DFT results

monoclinic hafnium oxide, Ta incorporated on the Hf sublattice paired with Sn incorporated on the Hf sublattice (TaHf–SnHf), charge -1, atom: Ta with 7 O at 1.90 to 2.19 Å, part of the defect
functional: PBEsol ΔSCF on r2SCAN geometries
remark: such values missed their lab check, which had only other elements; the frozen core may make Ta's shifts 10 to 20% too large; less sure, as charge may have moved towards the hole
Ta 4f core-level binding energy shift relative to substitutional Ta on the Hf site in charge state +1: -1.29 eV

(101) face of alpha-cristobalite SiO2 carrying 4.9 hydroxyls per square nanometre as single silanols, Sb atom (in ClHSSb; bonded to Cl and S, and to O of the surface) of the adsorbed product of the step O-SbCl2* + H2S → O-SbCl(SH)* + HCl (earlier: SbCl3 binds at O-H and loses Cl as HCl), coverage 0.61 per nm²
functional: r2SCAN+rVV10
remark: the product may have lower forms
d(Sb–Cl): 2.36 Å
d(Sb–S): 2.43 Å
Sb(adsorbate)-O(surface) bond distance: 1.96 Å
height above the topmost non-hydrogen atom of the adsorbate-free surface: 1.3 Å